Simulation summary

## ordered Hf0.5Zr0.5O2 in Pc, no. 7, silver on the hafnium site, polar orthorhombic phase, Hf and Zr in alternate (001) planes, charge -2, spin 1/2, about C1 symmetry
r2SCAN on HSE06 geometries results
summed spin population Σρ(Ag): 0.48 electrons
summed spin population Σρ(Hf): 0.01 electrons
summed spin population Σρ(O): 0.51 electrons
summed spin population Σρ(Zr): 0.00 electrons